First-principles data

| Compound | Case | Method | Remark | Result |
|---|---|---|---|---|
| Hf0.5Zr0.5O2:Zn (Pca2₁, 3.12% cation-site substitution, 1.56% of O sites vacant for charge balance) | (001) film under +2% biaxial strain, one quasirandom Zr16Hf15ZnO63 supercell, lowest of the unconstrained polarization-reversal paths found, 32 f.u. reversed | r2SCAN+rVV10 | not checked against measurements; the path passes a structure below both polar states; its saddle is one of uniform reversal | polarisation switching barrier 16.8 meV per formula unit |
| wurtzite-type Zn0.67Mg0.33O containing 8.33 at.% substitutional selenium on an anion basis | no applied stress, one quasirandom Zn32Mg16O44Se4 supercell, lowest-energy route found for polarity inversion of 48 f.u., path unconstrained | r²SCAN | not checked against measurements | polarisation switching barrier 49.0 meV per formula unit |
| HfO2:Tb (Pca2₁, 6.25% cation-site substitution, 1.56% of O sites vacant for charge balance) | zero stress, one Hf30Tb2O63 SQS supercell, coherent switching, oxygen moving across the cation planes, Pbcm pathway | r2SCAN+rVV10 | not checked against measurements | polarisation switching barrier 161.1 meV per formula unit; end-point energy difference of the switching path (final minus initial) at fixed dopant arrangement 3.6 meV per formula unit; ½ΔP on switching, c-axis component 67.0 μC cm⁻² |
| Hf0.75Zr0.25O2:Mg (Pca2₁, 6.25% cation-site substitution, 3.12% of O sites vacant for charge balance) | zero stress, one Hf23Zr7Mg2O62 SQS supercell, coherent switching path through the t-phase | HSE06 on r2SCAN+rVV10 geometries | not checked against measurements | polarisation switching barrier 38.0 meV per formula unit |
| wurtzite GaN with Sr on 4.17% of the cation sites and Hf on 4.17% of the cation sites | stress-free, one quasi-random Ga44Sr2Hf2N48 cell, uniform polarization reversal through the layered hexagonal structure | HSE06 on r2SCAN+rVV10 geometries | not checked against measurements | polarisation switching barrier 431.5 meV per formula unit |
| polar orthorhombic (Pca21) ZrO2 with Al on 3.12% of the cation sites and Cl on 1.56% of the anion sites | stress-free, one quasi-random Zr31AlO63Cl cell, lowest unconstrained path found for polarization reversal in 32 formula units | GGA-PBEsol | not checked against measurements | polarisation switching barrier 33.8 meV per formula unit |
| polar Pca2₁ phase of HfO2 with 6.25 cat.% Sc and 3.12 cat.% Mo | zero stress, one Hf29Sc2MoO64 SQS supercell, coherent switching, oxygen moving across the cation planes, Pbcm pathway | r²SCAN | not checked against measurements | polarisation switching barrier 174.9 meV per formula unit; end-point energy difference of the switching path (final minus initial) at fixed dopant arrangement 2.3 meV per formula unit; ½ΔP on switching, c-axis component 70.1 μC cm⁻² |
| polar orthorhombic (Pca21) ZrO2 with Al on 3.12% of the cation sites and V on 3.12% of the cation sites | stress-free, one quasi-random Zr30AlVO64 cell, uniform polarization reversal with the polar and spacer layers swapping roles | r2SCAN+rVV10 | not checked against measurements | polarisation switching barrier 18.9 meV per formula unit; end-point energy difference of the switching path (final minus initial) at fixed dopant arrangement -2.9 meV per formula unit; ½ΔP on switching, c-axis component 45.3 μC cm⁻² |
| wurtzite ZnO with Na on 8.33% of the cation sites and Ga on 8.33% of the cation sites | stress-free, one quasi-random Zn40Na4Ga4O48 cell, uniform polarization reversal through the layered hexagonal structure | HSE06 on r2SCAN+rVV10 geometries | not checked against measurements | polarisation switching barrier 93.1 meV per formula unit |
| (Ga, La)-codoped w-AlN with Ga on 16.7% and La on 16.7% of cation sites | zero stress, one Al32Ga8La8N48 SQS supercell, coherent switching path through the planar layered-hexagonal structure | r²SCAN | not checked against measurements | polarisation switching barrier 348.7 meV per formula unit; end-point energy difference of the switching path (final minus initial) at fixed dopant arrangement 6.1 meV per formula unit; ½ΔP on switching, c-axis component 121.2 μC cm⁻² |
| wurtzite GaN with Sr on 8.33% of the cation sites and Si on 8.33% of the cation sites | stress-free, one quasi-random Ga40Sr4Si4N48 cell, uniform polarization reversal through the layered hexagonal structure | r²SCAN | not checked against measurements | polarisation switching barrier 465.3 meV per formula unit; end-point energy difference of the switching path (final minus initial) at fixed dopant arrangement -1.0 meV per formula unit; ½ΔP on switching, c-axis component 130.5 μC cm⁻² |
| (Be, Ge)-codoped w-GaN with Be on 16.7% and Ge on 16.7% of cation sites | no applied stress, one quasirandom Ga32Be8Ge8N48 supercell, lowest-energy route found for polarity inversion of 48 f.u., path unconstrained | LDA | not checked against measurements | polarisation switching barrier 104.8 meV per formula unit |
| (Sr, Si)-codoped w-AlN with Sr on 8.33% and Si on 8.33% of cation sites | no applied stress, one quasirandom Al40Sr4Si4N48 supercell, lowest-energy route found for polarity inversion of 48 f.u., path unconstrained | LDA | not checked against measurements | polarisation switching barrier 77.7 meV per formula unit |
| Hf0.5Zr0.5O2:Sr (Pca2₁, 3.12% cation-site substitution, 1.56% of O sites vacant for charge balance) | (111)-oriented film at +2% epitaxial strain, biaxial, one Zr16Hf15SrO63 special quasirandom structure, uniform switching in which polar layers become spacers and vice versa | GGA-PBEsol | not checked against measurements; another path to the same state is lower | polarisation switching barrier 68.9 meV per formula unit |
| polar orthorhombic (Pca21) Hf0.5Zr0.5O2 with N on 3.12% of the anion sites and compensating vacancies on 1.56% of the O sites | (111) film at 0% biaxial strain, one quasi-random Hf16Zr16O61N2 cell, uniform polarization reversal with the polar and spacer layers swapping roles | r²SCAN | not checked against measurements | polarisation switching barrier 62.7 meV per formula unit; end-point energy difference of the switching path (final minus initial) at fixed dopant arrangement 34.0 meV per formula unit; ½ΔP on switching, c-axis component 49.4 μC cm⁻² |
| polar Pca2₁ phase of ZrO2 with 9.38 cat.% La and 9.38 cat.% V | zero external stress, one special quasi-random Zr26La3V3O64 cell, domain-wall-free switching with interchange of the spacer and polar layers | GGA-PBEsol | not checked against measurements; the polar phase is strongly distorted | polarisation switching barrier 30.4 meV per formula unit; end-point energy difference of the switching path (final minus initial) at fixed dopant arrangement 14.2 meV per formula unit; ½ΔP on switching, c-axis component 43.8 μC cm⁻² |
| polar Pca2₁ phase of Hf0.5Zr0.5O2 with 6.25 cat.% La and 6.25 cat.% P | no applied stress, one quasirandom Hf14Zr14La2P2O64 supercell, lowest-energy route found for polarity inversion of 32 f.u., path unconstrained | HSE06 on r2SCAN+rVV10 geometries | not checked against measurements; the polar phase is strongly distorted; a more distorted form of the stress-free polar phase is lower; the path passes a structure below both polar states; its saddle is one of uniform reversal | polarisation switching barrier 6.7 meV per formula unit |
| o-Hf0.5Zr0.5O2 (Pca2₁, polar) | (011) thin film, in-plane biaxial strain +1%, one Hf16Zr16O64 quasirandom supercell, homogeneous ferroelectric switching with the path passing through the tetragonal polymorph | r²SCAN | not checked against measurements | polarisation switching barrier 63.1 meV per formula unit; ½ΔP on switching, c-axis component 49.0 μC cm⁻² |
| (Sr, Si)-codoped w-AlN with Sr on 12.5% and Si on 12.5% of cation sites | no applied stress, one quasirandom Al36Sr6Si6N48 supercell, lowest-energy route found for polarity inversion of 48 f.u., path unconstrained | GGA-PBEsol | not checked against measurements | polarisation switching barrier 58.5 meV per formula unit |
| polar Pca2₁ phase of HfO2 with 12.5 cat.% Y and 6.25 cat.% Mo | zero stress, one Hf26Y4Mo2O64 SQS supercell, coherent switching path through the t-phase | r²SCAN | not checked against measurements; probably an upper bound | polarisation switching barrier 32.2 meV per formula unit |
| polar orthorhombic (Pca21) ZrO2 with Ti on 12.5% of the cation sites | (111)-oriented film at +2% epitaxial strain, biaxial, one Zr28Ti4O64 special quasirandom structure, uniform switching in which polar layers become spacers and vice versa | r2SCAN+rVV10 | not checked against measurements; the polar phase is strongly distorted; the band's highest image may be no saddle | polarisation switching barrier 11.6 meV per formula unit |
| ZrO2:Y (Pca2₁, 12.5% cation-site substitution, 3.12% of O sites vacant for charge balance) | (001) film under +2% biaxial strain, one quasirandom Zr28Y4O62 supercell, lowest of the unconstrained polarization-reversal paths found, 32 f.u. reversed | GGA-PBEsol | not checked against measurements; a more distorted form of the stress-free polar phase is lower | polarisation switching barrier 17.6 meV per formula unit |
| wurtzite ZnO doped with 8.33% Ca on the cation sites | (0001) film under -1% biaxial strain, one quasirandom Zn44Ca4O48 supercell, lowest of the unconstrained polarization-reversal paths found, 48 f.u. reversed | LDA | not checked against measurements | polarisation switching barrier 61.8 meV per formula unit |
| (Zn, Ge)-codoped w-GaN with Zn on 4.17% and Ge on 4.17% of cation sites | zero stress, one Ga44Zn2Ge2N48 SQS supercell, coherent switching path through the planar layered-hexagonal structure | HSE06 on r2SCAN+rVV10 geometries | not checked against measurements | polarisation switching barrier 481.0 meV per formula unit |
| HfO2:Y (Pca2₁, 6.25% cation-site substitution, 1.56% of O sites vacant for charge balance) | (001) layer under equibiaxial strain of +2%, one Hf30Y2O63 special quasi-random cell, domain-wall-free switching through Pbcm with oxygen displaced across the cation layers | LDA | not checked against measurements | polarisation switching barrier 157.7 meV per formula unit; end-point energy difference of the switching path (final minus initial) at fixed dopant arrangement 3.4 meV per formula unit; ½ΔP on switching, c-axis component 67.7 μC cm⁻² |
| HfO2:Sr (Pca2₁, 3.12% cation-site substitution, 1.56% of O sites vacant for charge balance) | (001)-oriented film at +2% epitaxial strain, biaxial, one Hf31SrO63 special quasirandom structure, uniform switching in which polar layers become spacers and vice versa | HSE06 on r2SCAN+rVV10 geometries | not checked against measurements; the path passes a structure below both polar states; may be too low, as this method's own top may lie elsewhere | polarisation switching barrier 14.1 meV per formula unit |
| (Sr, Si)-codoped w-AlN with Sr on 4.17% and Si on 4.17% of cation sites | zero stress, one Al44Sr2Si2N48 SQS supercell, coherent switching path through the planar layered-hexagonal structure | r2SCAN+rVV10 | not checked against measurements | polarisation switching barrier 287.6 meV per formula unit; end-point energy difference of the switching path (final minus initial) at fixed dopant arrangement 4.4 meV per formula unit; ½ΔP on switching, c-axis component 132.9 μC cm⁻² |
| Hf0.5Zr0.5O2:Ga (Pca2₁, 12.5% cation-site substitution, 3.12% of O sites vacant for charge balance) | (001) layer under equibiaxial strain of 0%, one Hf14Zr14Ga4O62 special quasi-random cell, domain-wall-free switching through Pbcm with oxygen displaced across the cation layers | r2SCAN+rVV10 | not checked against measurements; includes an atom's hop to another site | polarisation switching barrier 147.4 meV per formula unit; end-point energy difference of the switching path (final minus initial) at fixed dopant arrangement 18.2 meV per formula unit; ½ΔP on switching, c-axis component 76.3 μC cm⁻² |
| HfO2:Pr (Pca2₁, 6.25% cation-site substitution, 1.56% of O sites vacant for charge balance) | zero stress, one Hf30Pr2O63 SQS supercell, coherent switching path through the t-phase | r2SCAN+rVV10 | not checked against measurements; the tetragonal structure is distorted | polarisation switching barrier 61.7 meV per formula unit; end-point energy difference of the switching path (final minus initial) at fixed dopant arrangement 39.8 meV per formula unit; ½ΔP on switching, c-axis component 48.4 μC cm⁻² |
| polar orthorhombic (Pca21) ZrO2 with Ce on 12.5% of the cation sites | (111) layer under equibiaxial strain of +2%, one Zr28Ce4O64 special quasi-random cell, domain-wall-free switching through Pbcm with oxygen displaced across the cation layers | r²SCAN | not checked against measurements | polarisation switching barrier 156.5 meV per formula unit; end-point energy difference of the switching path (final minus initial) at fixed dopant arrangement -6.3 meV per formula unit; ½ΔP on switching, c-axis component 76.9 μC cm⁻² |
| polar Pca2₁ phase of HfO2 with 3.12 cat.% Al and 3.12 cat.% V | zero external stress, one special quasi-random Hf30AlVO64 cell, domain-wall-free switching with interchange of the spacer and polar layers | HSE06 on r2SCAN+rVV10 geometries | not checked against measurements; may be too low, as this method's own top may lie elsewhere | polarisation switching barrier 14.8 meV per formula unit |
| polar orthorhombic (Pca21) HfO2 with Gd on 6.25% of the cation sites and compensating vacancies on 1.56% of the O sites | (111) film at -3% biaxial strain, one quasi-random Hf30Gd2O63 cell, uniform polarization reversal through the tetragonal structure | r²SCAN | not checked against measurements | polarisation switching barrier 43.9 meV per formula unit; end-point energy difference of the switching path (final minus initial) at fixed dopant arrangement 29.1 meV per formula unit; ½ΔP on switching, c-axis component 50.6 μC cm⁻² |